Computed values

We ran r²SCAN on an O atom (bonded to 3 In and 1 Zn; 3.41 Å from the defect) at an O vacancy (charge 0; the missing O was bonded to 2 Ga and 1 Zn; nearest metals Ga at 1.6 Å, Ga at 1.6 Å, Zn at 2.0 Å, Zn at 3.8 Å and In at 3.8 Å) in InGaZnO₄ in the amorphous phase (remark: not checked against measurements; a learned potential made the glass; with the core hole its sign may differ) and found that its initial-state O 1s core-level binding energy shift relative to the O average in the defect-free film is 0.38 eV and its change in the atom's initial-state O 1s binding energy on introducing the defect is 0.08 eV.